## 4H-ZnS (space group P63mc), Se substituting for S (site 2 of 2), 1 in 16
HSE06@PBE results
computed widest gap near the Fermi level: 3.323 eV
computed gap between filled and empty levels: 3.323 eV
experiment: undoped ZnS (4H, P63mc): band gap = 3.85 eV